First-principles data

## diffusion of the interstitial H along the Σ5 (310)[001] symmetric tilt grain boundary in diamond-cubic Si, charge -1
DFT (PBEsol) results
remark: not checked against measurements; no finite-size charge correction
ΔE_m ([001]): 0.41 eV
ΔE_m ([13̄0]): 0.84 eV
excess migration barrier over bulk for the easiest direction: 0.06 eV

## cubic tantalum(IV) carbide (#225), interstitial gold (Auᵢ) diffusion
PBEsol on r2SCAN geometries results
remark: not checked against measurements
E_m (3D): 3.63 eV
highest saddle-point energy along the Au diffusion path relative to bulk Au: 13.77 eV
E_int − E_min, with E_int for the true interstitial and E_min for the lowest-energy form, on a host site: 1.73 eV
direct interstitial hopping barrier (no intermediate substitutional configuration): 1.89 eV

## cubic titanium(III) nitride (#225), cobalt diffusion via vacancies, substituting for Ti, as a complex with a vacant Ti site
RPBE on r2SCAN geometries results
remark: not checked against measurements; activation energies built on it missed their lab check
E_m (3D): 2.77 eV
maximum saddle-point energy of the dopant-moving jumps, with the lowest dopant–vacancy pair as zero: 1.22 eV

## Cu_ad on the Al-terminated (110) surface of CuAl (C2/m), most stable ideal bulk termination, β = 125° cell setting
RPBE results
remark: the same calculation in r2SCAN missed its lab check on pure metals' adatoms; its lowest form is Cu on Al's site plus Al adatom; this ideal face wouldn't be stable in equilibrium
migration energy E_m for motion along [11̄0]: 0.60 eV
diffusion activation energy parallel to [11̄0], including the defect formation energy, for the stoichiometric crystal at 300 °C: 0.84 eV
energy of the saddle point for diffusion in the [11̄0] direction with respect to the unreconstructed defect: 0.54 eV

## alpha-Ti (P63/mmc), N migration by the interstitial mechanism, path: the lowest for long-range travel
RPBE results
migration energy: 2.29 eV

## fluorite-type cobalt disilicide (#225), diffusion of cobalt-site gallium via cobalt vacancies, path: the lowest for long-range travel
RPBE results
remark: not checked against measurements
migration energy: 2.92 eV
activation volume for migration (positive when the barrier increases with pressure): 7.8 Å3
dE_m/dε for in-plane biaxial strain, (001) plane (ε > 0 in tension, min. over orientations): -123 meV/%
rate of change of the diffusion barrier with equibiaxial tensile strain in the (001) plane, highest value over orientations: -11 meV/%
smallest signed change in migration barrier per unit tensile strain over all orientations, uniaxial stress along [100]: -51 meV/%
highest change in migration barrier per unit tensile strain over all orientations, uniaxial stress along [100]: 18 meV/%

## cubic nickel monoaluminide (#221), zinc diffusion via vacancies, substituting for Ni, as a complex with a vacant Ni site
RPBE on r2SCAN geometries results
remark: not checked against measurements; an upper bound; activation energies built on it missed their lab check
E_m (3D): 2.47 eV
maximum saddle-point energy of the dopant-moving jumps, with the lowest dopant–vacancy pair as zero: 1.20 eV

## germanium, interstitial sulfur (Sᵢ) diffusion, path: the lowest for long-range travel, charge 0
hybrid DFT (HSE06) results
migration energy: 1.45 eV

## hexagonal tantalum disilicide (#180), copper diffusion via vacancies, substituting for Si, as a complex with a vacant Si site
RPBE on r2SCAN geometries results
remark: not checked against measurements; activation energies built on it missed their lab check
E_m (3D): 0.96 eV
maximum saddle-point energy of the dopant-moving jumps, with the lowest dopant–vacancy pair as zero: 0.96 eV